Crystal & Space group & Case & measured & Theory & Calculated band gap [eV] \\
\hline
monoclinic intermetallic Pd₃Ag₂Sn(0 0 1) & P2/m, #10 & t_film = 6.9 Å & - & HSE & 0.0 \\
rhombohedral intermetallic MgCu₅ & R32, #155 & - & - & HSE & 0.0 \\
RuCo4Ni2 & I4mm & (100) surface, 3.8 Å film & - & BEEF-vdW & 0.0 \\
orthorhombic intermetallic Au₂Al(1 1 0) & Cmc2₁, #36 & t_film = 9.6 Å & bulk Au2Al (phase not stated): band gap 0 eV (metallic, no gap) & HSE & 0.0 \\
Ti2Ni3Cu & P-3m1 & (11-20) surface, 4.1 Å film & - & HSE & 0.0 \\
tetragonal intermetallic Sr₂Au₂Bi & P4/mbm, #127 & - & - & SOGGA & 0.0 \\
tetragonal lead calcium telluride (PbCaTe₂) & P4/mmm, #123 & - & - & r²SCAN & 1.3 \\
tetragonal dysprosium iron silicide (DyFeSi) & P4/nmm, #129 & - & - & PBEsol+U & 0.0 \\
Li2CdSiSe4 & I-42m & - & - & GGA-PBEsol & 1.8 \\
rhombohedral chromium aluminum fluoride (CrAlF₆) & R3̄, #148 & (112̄0) face, t_film = 7.4 Å & - & HSE & 4.4 \\
monoclinic HfSn₃S₅Se₃ & Pm, #6 & - & - & HSE06+D3 & 1.1 \\
monoclinic strontium tin sulfide (SrSnS₂) & P2₁/m, #11 & - & - & HISS & 1.0 \\